Q: What does DFT-r2SCAN give for Er2Be2GeO7 in P-421m?
A: The VB1–VB2 splitting is 0.00 eV.

Task: estimate the DFT-r2SCAN result for LuBiO3 in C2/c.
Answer: VB1–VB2 splitting 0.00 eV

Q: What does r2SCAN+rVV10 give for C18H17NO4 in P21?
A: The VB1–VB2 splitting is 0.00 eV.

Task: estimate the r2SCAN+rVV10 result for Cs3InP2 in P-1.
Answer: VB1–VB2 splitting 0.02 eV

Task: estimate the DFT-r2SCAN result for Y2AgF7 in R-3m.
Answer: VB1–VB2 splitting 0.00 eV

Task: estimate the DFT-r2SCAN result for MgMoO4 in I41/amd.
Answer: VB1–VB2 splitting 0.00 eV

Q: What does DFT-r2SCAN give for Rb2ScF5 in C2/m?
A: The VB1–VB2 splitting is 0.00 eV.

Task: estimate the r2SCAN+rVV10 result for BiSnS2Cl in C2/m.
Answer: VB1–VB2 splitting 1.16 eV

Q: What does r2SCAN+rVV10 give for SrAl4Te7 in Pmn21?
A: The VB1–VB2 splitting is 0.00 eV.

Q: What does r2SCAN+rVV10 give for Hg2GeSe4 in I-4?
A: The VB1–VB2 splitting is 0.00 eV.

Task: estimate the DFT-r2SCAN result for TbHoO2(CN2) in P3m1.
Answer: VB1–VB2 splitting 0.00 eV

Q: What does r2SCAN+rVV10 give for ordered AgI0.25Cl0.75 in I-42m?
A: The VB1–VB2 splitting is 0.00 eV.